With hybrid DFT (HSE06), we obtain for Mg3ZnO4 [Pmm2] (at 8 GPa) a calculated E_gap of 3.7 eV.
With DSH, we obtain for B2PAs [P-4m2] (at 16 GPa) a calculated E_gap of 1.7 eV.